DFT results

a calculation of effective masses (r2SCAN on HSE06's structure, without spin-orbit coupling) predicts that SrO (space group P6_3/mmc) has a distance from the electrons' edge to the other spin's of 0.00 eV, an electrons' distance to the next band at their edge of 2.67 eV, a holes' least distance to the next band, among the states near their edge of 0.72 eV, a hole mass in the lightest direction of 0.42 mₑ, a hole mass in the heaviest direction of 3.11 mₑ and a distance from the holes' edge to the other spin's of 0.00 eV.

Experimentally, SiC (alpha, wurtzite, P63mc) has a hole mass of 1 m_e (300 K). a calculation of effective masses (r2SCAN on HSE06's structure, without spin-orbit coupling) gives SiC (space group Pnnm) a distance from the electrons' edge to the other spin's of 0.00 eV, an electrons' distance to the next band at their edge of 0.83 eV, a holes' least distance to the next band, among the states near their edge of 0.00 eV, a hole mass in the lightest direction of 0.71 mₑ, a hole mass in the heaviest direction of 1.79 mₑ and a distance from the holes' edge to the other spin's of 0.00 eV.

r2SCAN gives Pb3O4H2 (space group I-4) a distance from the electrons' edge to the other spin's of 0.00 eV, an electrons' distance to the next band at their edge of 0.01 eV, a holes' least distance to the next band, among the states near their edge of 0.00 eV, a hole mass in the lightest direction of 6.26 mₑ, a hole mass in the heaviest direction of 6.52 mₑ and a distance from the holes' edge to the other spin's of 0.00 eV.

r2SCAN predicts that DyLuCu2O4 (space group P-3m1) has a distance from the electrons' edge to the other spin's of 0.00 eV, an electrons' distance to the next band at their edge of 1.51 eV, a holes' least distance to the next band, among the states near their edge of 0.00 eV, a hole mass in the lightest direction of 2.56 mₑ, a hole mass in the heaviest direction of 16.99 mₑ and a distance from the holes' edge to the other spin's of 0.00 eV.

a calculation of effective masses (r2SCAN on HSE06's structure, without spin-orbit coupling) predicts that BeMg3S4 (space group I-42m) has a distance from the electrons' edge to the other spin's of 0.00 eV, an electrons' distance to the next band at their edge of 0.35 eV, a holes' least distance to the next band, among the states near their edge of 0.00 eV, a hole mass in the lightest direction of 1.45 mₑ, a hole mass in the heaviest direction of 1.52 mₑ and a distance from the holes' edge to the other spin's of 0.00 eV.

a calculation of effective masses (r2SCAN on HSE06's structure, without spin-orbit coupling) gives SrO2 (space group I4/mmm) a distance from the electrons' edge to the other spin's of 0.00 eV, an electrons' distance to the next band at their edge of 1.15 eV, a holes' least distance to the next band, among the states near their edge of 0.00 eV, a hole mass in the lightest direction of 1.44 mₑ, a hole mass in the heaviest direction of 4.98 mₑ and a distance from the holes' edge to the other spin's of 0.00 eV.

a calculation of effective masses (r2SCAN on HSE06's structure, without spin-orbit coupling) predicts that Mg4B6O13 (space group I-43m) has a distance from the electrons' edge to the other spin's of 0.00 eV, an electrons' distance to the next band at their edge of 3.73 eV, a holes' least distance to the next band, among the states near their edge of 0.00 eV, a hole mass in the lightest direction of 6.31 mₑ, a hole mass in the heaviest direction of 6.31 mₑ and a distance from the holes' edge to the other spin's of 0.00 eV.

a calculation of effective masses (r2SCAN on HSE06's structure, without spin-orbit coupling) predicts that TaSnBaKO6 (space group F-43m) has a distance from the electrons' edge to the other spin's of 0.00 eV, an electrons' distance to the next band at their edge of 0.48 eV, a holes' least distance to the next band, among the states near their edge of 0.00 eV, a hole mass in the lightest direction of 2.07 mₑ, a hole mass in the heaviest direction of 2.07 mₑ and a distance from the holes' edge to the other spin's of 0.00 eV.